{"formula": "NbSi2(10-12) slab with one Cu atom substituted at the Nb site 4.1 Å below its Si-terminated surface", "xc": "BEEF-vdW on rescaled rev-vdW-DF2 geometries", "remark": "the same calculation in rev-vdW-DF2 missed its lab check on pure metals", "substitution energy of Cu for Nb relative to bulk Cu and bulk Nb [eV]": 3.36}
{"formula": "P substituting for one Al atom in the outermost atomic layer of Al-terminated NiAl(100)", "xc": "rev-vdW-DF2", "remark": "this method missed its lab check on pure metals; the clean slab may be magnetic; metastable, as the impurity lies lower away from the site", "ΔE_sub (P from PH3(g) − 3/2 H2(g), Al to Al(s)) [eV]": -0.33}
{"formula": "P in place of one Ta atom 4.2 Å below the Si-terminated TaSi2(10-12) surface", "case": "P relaxes off the site", "xc": "BEEF-vdW on rescaled rev-vdW-DF2 geometries", "remark": "the same calculation in rev-vdW-DF2 missed its lab check on pure metals; metastable, as a structure with a displaced host atom lies lower", "ΔE_sub (P from PH3(g) − 3/2 H2(g), Ta to Ta(s)) [eV]": 3.81}
{"formula": "H in place of one Ir atom in the top plane of the Ir(111) surface", "case": "H sits at the side of the vacancy, whose formation is included", "xc": "rev-vdW-DF2", "remark": "this method missed its lab check on pure metals", "substitution energy (H taken from gaseous ½ H2, Ir returned to solid Ir) [eV]": 1.08, "energy of segregation from the corresponding site 4.4 Å deep to this site (negative if favorable) [eV]": -1.08}